When cadmium incorporated on the zirconium sublattice in m-zirconium oxide (charge -1, spin 1/2, about C1 symmetry, nucleus: Zr with 7 O at 2.10 to 2.17 Å, 2.1 Å from the atom with the most spin) is calculated with hybrid DFT (HSE06) (remark: this charge is never the stable one; the isotropic part is numerically unsure by about 3 MHz; the isotropic part lacks core polarization), the principal ⁹¹Zr hyperfine value (smallest in size) is 12.0 MHz, the principal ⁹¹Zr hyperfine value (middle in size) is 12.9 MHz and the principal ⁹¹Zr hyperfine value (largest in size) is 13.7 MHz.

We ran hybrid DFT (HSE06) on silver incorporated on the hafnium sublattice in ordered Hf0.5Zr0.5O2 in Pc (polar orthorhombic phase, Hf and Zr in alternate (001) planes, charge +1, spin 1, about C1 symmetry, nucleus: Zr with 7 O at 2.02 to 2.26 Å, 4.37 Å from the atom with the most spin) (remark: hardly checked against measurements for such a metal; a lower, rearranged state exists; the isotropic part is numerically unsure by about 3 MHz; the isotropic part lacks core polarization) and found that its principal ⁹¹Zr hyperfine value (smallest in size) is 5.93 MHz, its principal ⁹¹Zr hyperfine value (middle in size) is 6.83 MHz and its principal ⁹¹Zr hyperfine value (largest in size) is 7.25 MHz.